1. gaseous Mo(vinyl)F5, name: pentafluoro(vinyl)molybdenum: binary-encounter-Bethe (BEB) theory on Hartree-Fock orbitals with an ωB97M-V threshold (remark: not checked against measurements; Hartree-Fock's electronic state may differ from DFT's) total ionization cross section at an incident electron energy of 100 eV 11.9 Å², total ionization cross section at an incident electron energy of 200 eV 10.9 Å², total ionization cross section at an incident electron energy of 500 eV 7.11 Å², total ionization cross section at an incident electron energy of 1000 eV 4.52 Å²
2. gaseous InCl3(py), name: trichloro(pyridine)indium: binary-encounter-Bethe (BEB) theory on Hartree-Fock orbitals with an ωB97M-V threshold (remark: not checked against measurements) total ionization cross section at an incident electron energy of 100 eV 22.9 Å², total ionization cross section at an incident electron energy of 200 eV 18.4 Å², total ionization cross section at an incident electron energy of 500 eV 11.0 Å², total ionization cross section at an incident electron energy of 1000 eV 6.71 Å²
3. gaseous n-C3F7I, name: heptafluoro-1-iodopropane: binary-encounter-Bethe (BEB) theory on Hartree-Fock orbitals with an ωB97M-V threshold (remark: not checked against measurements) total ionization cross section at an incident electron energy of 100 eV 14.4 Å², total ionization cross section at an incident electron energy of 200 eV 12.9 Å², total ionization cross section at an incident electron energy of 500 eV 8.36 Å², total ionization cross section at an incident electron energy of 1000 eV 5.30 Å²
4. gaseous BF3(py), name: trifluoro(pyridine)boron: binary-encounter-Bethe (BEB) theory on Hartree-Fock orbitals with an ωB97M-V threshold (remark: not checked against measurements) total ionization cross section at an incident electron energy of 100 eV 14.5 Å², total ionization cross section at an incident electron energy of 200 eV 12.6 Å², total ionization cross section at an incident electron energy of 500 eV 7.90 Å², total ionization cross section at an incident electron energy of 1000 eV 4.94 Å²
5. gaseous InCl3(CO), name: carbonyltrichloroindium: binary-encounter-Bethe (BEB) theory on Hartree-Fock orbitals with an ωB97M-V threshold (remark: not checked against measurements) total ionization cross section at an incident electron energy of 100 eV 14.7 Å², total ionization cross section at an incident electron energy of 200 eV 11.9 Å², total ionization cross section at an incident electron energy of 500 eV 7.18 Å², total ionization cross section at an incident electron energy of 1000 eV 4.41 Å²